Computed values

When an O vacancy near the interface of amorphous HfO2 on monolayer WS2 (6.1 Å into the amorphous HfO2 from interface 2, at a site bonded to 3 Hf) is calculated with HSE06+D3(BJ) (remark: one site in one model; this method missed its lab check), the isotropic part of the 177Hf hyperfine tensor at the atom with the largest spin, charge state +1 is 658.1 MHz.
We ran HISS + transition-state theory with r2SCAN prefactors on hydrogen interstitial (H_i) in a-In-Sn-Zn-O with In:Sn:Zn = 4:1:1 (sample #3, 150 atoms) (remark: a learned potential made the glass; the activation energy is too high, to judge by measurements on In-Ga-Zn oxides) and found that its effective activation energy of defect diffusion, charge state +1, 100 to 400 °C is 1.65 eV and its base-10 logarithm of the diffusivity prefactor D_0 in cm²/s in the +1 charge state, 100–400 °C is 0.5.
We ran rev-vdW-DF2//r2SCAN+rVV10 on the etch step I(g) → I (on the site's own Ge), with none of the surface's bonds parted (the first reaction of I• near the Ge-Ge back bond of (*Ge)3GeI) on Ge(111) whose top-layer Ge atoms each carry one H (surface unit cell of 1.25 nm²) (remark: not checked against measurements; without the halogen atom's spin-orbit coupling) and found that its binding energy of the reactant on the surface before reaction (negative if bound) is -0.64 eV.
When the etch step NF3(g) → F (on 1 Ru) + NF2 (on 1 Ru) (NF3 breaking its N-F bond) on RuO2 (110) surface, no adsorbates (surface unit cell of 1.18 nm²) is calculated with transition-state theory on RPBE//r2SCAN+rVV10 (remark: not checked against measurements; its electronic state is in doubt; r2SCAN+rVV10's magnetism here may be an artefact), the log10 of the rate per vacant site in s⁻¹ for barrier crossing from the gas phase, 1 Torr and 600 °C is -1.0.
We ran r2SCAN on HSE06 geometries on the Y–H complex (Y_{Zr}–H_{i}) in ZrSiO4 in I4_1/amd (charge -1, spin 1/2, about C1 symmetry, nucleus: Si with 4 O at 1.59 to 1.68 Å, 3.9 Å from the atom with the most spin) (remark: this charge is never the stable one; the isotropic part lacks core polarization) and found that its ²⁹Si Fermi contact term is -6.37 MHz and its ²⁹Si dipolar hyperfine coupling T (A∥ = a_iso + 2T) is -0.47 MHz.
When La on Ti's site in Ti2AlC in P63/mmc is calculated with PBEsol on r2SCAN geometries (remark: not checked against measurements), the heat of solution of lanthanum (references: bulk La and bulk Ti) is 2.98 eV.
When the reactant complex of the gas-phase ligand exchange ScCl3 + Si(CH3)3(N(CH3)2) → Sc(N(CH3)2)Cl2 + SiCl(CH3)3 (spin singlet) is calculated with ωB97X-D3(BJ), the ΔS(298 K, 1 bar) relative to separated reactants is -191.4 J/(mol K) and the Hirshfeld charge of the first reactant fragment is -0.36 e.
We ran HISS on Ga on Al's site next to a vacancy of N in wurtzite AlN in P63mc (net spin 1 μB at charge +2 and 0 μB at charge +1) (remark: such values missed their lab check) and found that its spectral width of the emission at T = 0 K (e⁻ capture, initial q = +2) is 0.54 eV.
We ran PBEsol ΔSCF on r2SCAN+rVV10 geometries on a Si atom (in C4H12NO3Si; bonded to H, O and N, and to O of the surface) of the adsorbed product of the step O-SiH2(NEt2)* + O3 → O-SiH(NEt2)(OOOH)* (earlier: SiH2(NEt2)2 binds at O-H and loses NEt2 as HNEt2) on α-cristobalite SiO2 (101) with silanol number α_OH = 4.9 nm⁻² (single silanols) (adsorbed at an areal density of 0.61/nm²) (remark: its lab check passed, but had no case like this; the product may have lower forms) and found that its Si 2p3/2 binding energy (referenced to the vacuum level of the adsorbate-free surface, calibrated to one measured line) is 107.72 eV and its binding energy offset of the silicon 2p3/2 photoemission peak from the substrate's own peak is -0.68 eV.
We ran B3LYP-D4/C-PCM on the sixth transition state in the aqueous cleavage of the Si-N bond of Si(NH2)2F-N(SiH3)2 (a cluster model of silicon nitride) by H3PO4 with H3O⁺ (3 further explicit waters, etchant at 1 mol/L, its parts already together, associative path; at this point: Si-N breaks) and found that its silicon–nitrogen separation along the bond to the leaving group is 2.771 Å and its imaginary frequency magnitude is 58 cm^-1.
We ran RPBE on Ti diffusion along the coincidence interface of Mo(001) with TiN(001) (8:9 coincidence cell, rotation angle 45°, TiN strained by -0.7% and -0.7%) (remark: the same calculation in r2SCAN missed its lab check; an idealized interface) and found that its energy of substitutional Ti relative to the lowest-energy Ti configuration there is 0.00 eV, its energy of substitutional Ti paired with an Mo-site vacancy, relative to the lowest-energy Ti state there is 0.53 eV and its energy of interstitial or interstitialcy Ti above the most favourable Ti configuration there is 1.81 eV.
We ran r²SCAN on Cd substituting for Ge in tetragonal GeO2 (defect charge of -2) (remark: such values missed their lab check) and found that its initial-state O 1s core-level binding energy shift relative to the pristine crystal, averaged over 4 atoms at 2.1 Å from the defect center (lower value of 2 inequivalent site types at that distance) is -1.85 eV, its O 1s BE(defective) − BE(pristine), initial state only, 2-atom mean for the higher-valued of 2 kinds of site at 2.1 Å from the defect centre is -1.45 eV, its average change in germanium 2p binding energy from its perfect-crystal value for 2 atoms 2.9 Å from the defect center (initial-state approximation) is -0.99 eV, its average change in oxygen 1s binding energy from its perfect-crystal value for 4 atoms 3.3 Å from the defect center (initial-state approximation) is -0.50 eV and its average change in germanium 2p binding energy from its perfect-crystal value for 3 atoms 3.4 Å from the defect center (initial-state approximation) is -0.68 eV.
When a Si dangling bond (backed by three Si) with added SH near the interface of nitrided SiO2 on Si(001) (depth in Si = 1.4 Å, relative to interface 1) is calculated with HISS (remark: one site in one model; the site was built around H, so may be tight; a lower structure may be missing; its depth differs with its charge; not checked against measurements), the binding energy (positive if bound) relative to a free SH radical, charge 0 before and after is 2.94 eV, the ΔE_b (positive if bound) relative to a free SH radical for E_F = E_VBM(Si) is 2.91 eV, the E_b (>0 bound, free SH radical reference) at midgap E_F of Si is 2.94 eV and the E_bind (gas-phase SH radical reference, >0 = bound), E_F = E_CBM of Si is 2.70 eV.
When the As–F complex (As_{N}–F_{N}) in GaN (charge +2, Cs symmetry, atom: the defect's F, with 4 Ga as neighbours) is calculated with r²SCAN, the on-site force constant along the stiffest axis (all other atoms fixed) is 5.21 eV/Å², the intermediate principal value of the onsite force-constant tensor Φ_ii (all other atoms clamped) is 3.70 eV/Å² and the on-site force constant along the softest direction (all other atoms fixed) is 2.83 eV/Å².
We ran r2SCAN-D4/SMD//B3LYP-D4 on the aqueous-phase reaction of OH⁻ and N(CH3)4⁺ with the silicon cluster model SiH(SiH3)(OH)-SiH3 that breaks the Si–Si bond (extra explicit H2O: 3, etchant: 1 mol/L, preassociated, mechanism: associative) (remark: this method missed its lab check) and found that its G(product complex) − G(separated reactants) at 25 °C is -100.9 kJ/mol.
When one impact of a neutral 75 eV Ar atom on Br-Si(100)(2×1) with one Si-Br bond on each dimer atom (along the surface normal, aimed 0.1 Å off the outermost atom (Br), line of flight 0.10 Å from Br located 2.1 Å above the top and 0.70 Å from Si at the top, substrate at 0 K, at maximum projectile force) is calculated with PBEsol on r2SCAN geometries (remark: not checked against measurements; one trajectory, not a mean), the PE vs. resting slab + distant projectile is 50.78 eV.
When a Ga atom (bonded to 5 O; 2.43 Å from the defect) at an O vacancy holding one H (charge +1; as H on metal; the missing O was bonded to 3 Ga; nearest metals Ga at 1.8 Å, Ga at 2.1 Å, Ga at 2.4 Å, Ga at 3.2 Å and Ga at 3.5 Å) in amorphous-phase Ga2O3 is calculated with r²SCAN (remark: such values missed their lab check; a learned potential made the glass), the ⁷¹Ga quadrupolar coupling constant C_Q is 18.3 MHz and the quadrupole asymmetry parameter η is 0.57.
When Os on Ti's site in rutile TiO2 in P42/mnm (charge +3, spin 1/2, about D2h symmetry, nucleus: O with 3 Ti at 1.85 to 2.00 Å, 4.61 Å from the atom with the most spin, mean of 4 alike) is calculated with DD-PBE0 on HSE06 geometries, the isotropic hyperfine parameter a for ¹⁷O is -1.13 MHz, the ¹⁷O dipolar hyperfine coupling T (A∥ = a_iso + 2T) is -0.58 MHz, the ¹⁷O quadrupole coupling constant is 1.47 MHz and the integrated spin magnetization in the atom's Voronoi volume is 0.003 electrons.
We ran r2SCAN ΔSCF on a Zr atom (bonded to 5 O at 2.05 to 2.18 Å and 1 N at 2.72 Å; 2.4 Å from the defect's centre; 2.7 Å into the amorphous ZrO2 from the electrode's outer plane) at an O vacancy (1.9 Å into the amorphous ZrO2 from the electrode's outer plane) in a stack of amorphous ZrO2 film with TiN(001) top and bottom electrodes and 5.2 × 10¹⁴ cm⁻² of extra oxygen (remark: atoms' shifts narrowly missed their lab check; one small model of the interface; a lower structure may be missing; a final state screened by an electron from the metal, up to 1 eV under the poorly screened one; the oxide's binding energies are probably too high) and found that its ΔBE (Zr 3d, Fermi-referenced solid minus vacuum-referenced ZrF4 gas) is -9.42 eV.
When the Al(100) surface carrying 12.6 adsorbed nitrogen atoms per nm², with no termination before adsorption (surface unit cell of 1.27 nm²) is calculated with r2SCAN+rVV10 (remark: a rebuilt layer, which a real surface needn't reach), the mean QTAIM (Bader) atomic charge in the starting surface, surface Al subsequently bonded to 3 added N is 0.00 e, the mean QTAIM (Bader) atomic charge of surface Al in the modified surface, 3 added N attached is 2.42 e, the mean interatomic distance, prior to modification, along the Al–Al back bonds that stay intact, for surface Al binding 3 added N is 2.838 Å and the average length of the unbroken Al–Al back bonds after surface modification, for surface Al atoms with 3 added N attached is 3.079 Å.
We ran HSE on Hf on La's site next to Hf on La's site in hexagonal La2O3 in P-3m1 (in its lowest form at each charge) (remark: depends on the cell's size; not checked against measurements) and found that its ΔE_f (q = +2, E_F = E_VBM) at a hydrostatic volume change ΔV/V_0 = -1.5% is -53 meV, its ΔE_f (q = +2, E_F = E_VBM) at a hydrostatic volume change ΔV/V_0 = +1.5% is 30 meV, its ΔE_form (-2% biaxial strain, (001) plane, q = +2, E_F at VBM) is -510 meV, its ΔE_form (+2% biaxial strain, (001) plane, q = +2, E_F at VBM) is 518 meV, its formation enthalpy change of the defect in charge state +2 with uniaxial loading along [100] to -1% strain, preferred orientation, Fermi energy at the valence-band edge is -5 meV and its formation enthalpy change of the defect in charge state +2 with uniaxial loading along [100] to +1% strain, preferred orientation, Fermi energy at the valence-band edge is 42 meV.
When a Ga atom (bonded to 5 O at 1.84 to 2.00 Å) in amorphous Ga-Zn oxide (Ga:Zn = 2:1) (defect-free, quenched sample 8) is calculated with LAK on r2SCAN geometries (remark: such values missed their lab check; a learned potential made the glass), the ⁷¹Ga quadrupolar coupling constant C_Q is 15.0 MHz.
When the band of the antisymmetric deformation of CH3 bonded to Al and Rh (one mode per cell) at the reacting site after the step AlMe3 → AlMe2* + Me* on clean (111) surface of rhodium (1.0 nm² supercell) is calculated with GGA-PBEsol (remark: not checked against measurements; the product may have lower forms), the per-cell infrared absorption intensity for light polarized normal to the surface is 0.0 km/mol.
We ran r2SCAN ΔSCF on an O atom (neighbours Ga at 1.91 Å (which has 4 O), Zn at 2.00 Å (4 O), Zn at 2.00 Å (4 O), Zn at 2.04 Å (4 O)) in amorphous Ga-Zn-O with Ga:Zn = 1:2 (defect-free, melt-quenched sample 5) (remark: not checked against measurements; a learned potential made the glass) and found that its O 1s binding energy relative to the average for oxygen in the defect-free film is 0.33 eV.
We ran RPBE on rescaled PBEsol geometries on an isolated 0.79 nm thick (0001) slab of Co in P6_3/mmc (slab of 4 atomic layers, ordered F adlayer (9.6 atoms/nm²) on the top surface, 300 K, transport along [1-100]) (remark: not checked against measurements; a lower magnetic state may have been missed) and found that its ballistic conductance per unit width is 10.2 G₀/nm, its ballistic conductance normalised to cross-sectional area is 0.975 ×10¹⁵ S/m², its ballistic conductance per unit area relative to bulk is 0.941, its conductivity ratio σ/σ_bulk assuming equal, constant relaxation times is 0.972, its ratio of majority-spin to total ballistic conductance is 46 % and its ballistic conductance ratio G/G_clean (same crystallographic direction) is 0.905.
When BH2OC(CF3)(CHC(CF3)(O)) adsorbed on Ir(111) is calculated with detailed balance with unit sticking on r2SCAN+rVV10//rev-vdW-DF2 (remark: the same calculation in rev-vdW-DF2 missed its lab check on binding energies; a bond is so stretched that an adsorbate may be little more than its pieces; a lower, chelated state may have been missed; some starts fell apart, so it may be short-lived), the base-10 logarithm of the desorption rate constant in s⁻¹ at 200 °C is -13.9, the base-10 logarithm of the desorption rate constant in s⁻¹ at 300 °C is -8.1 and the base-10 logarithm of the desorption rate constant in s⁻¹ at 400 °C is -4.1.
We ran r²SCAN on Mg solute at the Ir(111)∥bcc-Ta(110) CSL interface (solute coverage 1 atom per 0.77 nm², 6:5 coincidence cell, 19.5° rotation, Ta strained 0.8% and -1.3%) (remark: not checked against measurements; an idealized interface, with no sites tried inside the Ta; the conductor would break within itself first) and found that its solute segregation energy from a bulk Ir substitutional site to the Ta fracture surface (negative = favourable) is 0.40 eV.
We ran ωB97M-V/SMD//B3LYP-D4 on the TS1 structure on the aqueous-phase pathway for Ta–O scission of TaO(OH)2-OTaO(OH)2 (a molecular model of Ta2O5) by the HF2⁻ anion (3 further explicit waters, etchant at 1 mol/L, a path on which the metal first binds the new group; at this point: Ta-F forms and H transfer) and found that its WBI of the Ta–O bond to the leaving group is 0.50, its intrinsic atomic orbital partial charge on the central tantalum atom is 1.95 e and its IAO charge q(O) of the leaving atom is -0.80 e.
We ran r2SCAN+rVV10 on a surface Zn atom (bonded to 3 O and 2 F; 1.4 Å below the adsorbate-free surface's top heavy atom) beside intact adsorbed iPrOH on ZnO(10-10) (wurtzite), fluorinated, 11.9 F per square nanometre (adsorbed at an areal density of 0.75/nm²) (remark: the surface is metastable, as it has a lower form; a bond of the surface opens) and found that its shortest Zn–O bond length is 1.94 Å, its longest Zn-O bond distance is 2.24 Å, its shortest Zn–F bond length is 1.97 Å and its longest Zn-F bond distance is 2.12 Å.
When the reaction Al(CH3)3(g) → Al(CH3)2* + CH3* (dissociative adsorption; Al(CH3)2 goes to the As atom and CH3 to the Ga atom) at two bonded surface atoms (bare Ga and bare As) on (111)A-oriented GaAs with a clean 2×2 surface (surface cell area 1.66 nm²) is calculated with r2SCAN+rVV10 (remark: not checked against measurements), the pre-reaction adsorption energy, negative when bound is -0.89 eV and the E_rxn (product vs. separated reactants) is -1.33 eV.
When substitutional phosphorus on an copper site in a-Cu50Ta50 (site-averaged) is calculated with r²SCAN (remark: a learned potential made the glass), the net atomic charge of P from Bader analysis is -1.22 e, the QTAIM atomic volume of P is 16.4 Å^3, the on-site magnetic moment of P is 0 μB and the nearest-neighbour distance from P is 2.30 Å.
We ran RPBE ΔSCF on r2SCAN+rVV10 geometries on a C atom (bonded to 2 H, C and S) of intact adsorbed BuSH on clean (010) face of orthorhombic NiSi (Pnma, shortest axis b) (adsorbed at an areal density of 0.89/nm²) (remark: not checked against measurements; the thin slab distorts; the surface is metastable, as it has a lower form; at best metastable, as a reacted form is lower) and found that its core-level C 1s binding-energy shift (relative to C bonded to 2 H, C and S in gaseous BuSH, after adding the adsorbate-free surface's work function) is -1.29 eV.